Calculated properties

Q: What does harmonic transition-state theory on rev-vdW-DF2 give for the reaction Ir(MeCp)(chd)* → Ir(chd)* + (MeCp)* on Ir(211) precovered with 7.7 CO per nm² (1.82 nm² cell, chd: 1,3-cyclohexadiene) (remark: this method missed its lab check on clean surfaces' barriers; an adsorbate's ring lies on the surface, and has nearly left its metal; may be too fast, as any rise to the separated fragments isn't counted)?
A: The log10 of the forward rate constant in s⁻¹ (200 °C) is 11.7, the log10 of the forward rate constant in s⁻¹ (300 °C) is 12.0 and the log10 of the forward rate constant in s⁻¹ (400 °C) is 12.2.

Task: estimate the harmonic transition-state theory on optB88-vdW//rev-vdW-DF2 result for N2O* → NO* + N* on Rh(111) precovered with 6.0 Cl/nm² (supercell area of 1.01 nm²) (remark: the same calculation in rev-vdW-DF2 missed its lab check on clean surfaces' barriers; the barrier may be too high, as the path starts above the reactants' lowest state).
Answer: log10 of the forward rate constant in s⁻¹ (200 °C) 5.5, log10 of the forward rate constant in s⁻¹ (300 °C) 6.6, log10 of the forward rate constant in s⁻¹ (400 °C) 7.4, log10 of the backward rate constant in s⁻¹ (300 °C, per site at unit coverages) -0.1 and log10 of the reaction probability per collision from the gas (300 °C, if the layer doesn't block it) -4.0

Task: estimate the harmonic transition-state theory on rev-vdW-DF2 result for Mo(PF3)6* dissociation to Mo(PF3)5* + PF3* on PF3-precovered Mo(110) (1.7 PF3 nm⁻²) (supercell area of 1.75 nm²) (remark: this method missed its lab check on clean surfaces' barriers; a lower path, on which other bonds change too, may exist; only an estimate, as no saddle converged; may be too fast, as any rise to the separated fragments isn't counted).
Answer: log10 of the forward rate constant in s⁻¹ (200 °C) -0.9, log10 of the forward rate constant in s⁻¹ (300 °C) 1.5, log10 of the forward rate constant in s⁻¹ (400 °C) 3.1 and log10 of the reaction probability per collision from the gas (300 °C, if the layer doesn't block it) -11.2

Q: What does harmonic transition-state theory on optB88-vdW//rev-vdW-DF2 give for the step (CH3)2NNH2* → N(CH3)2* + NH2* on the (0001) surface of ruthenium precovered with 1.9 (Cp) per nm² (supercell area of 1.59 nm²) (remark: the same calculation in rev-vdW-DF2 missed its lab check on clean surfaces' barriers; may be too fast, as any rise to the separated fragments isn't counted)?
A: The log10 of the forward rate constant in s⁻¹ (200 °C) is 10.3, the log10 of the forward rate constant in s⁻¹ (300 °C) is 10.8 and the log10 of the forward rate constant in s⁻¹ (400 °C) is 11.1.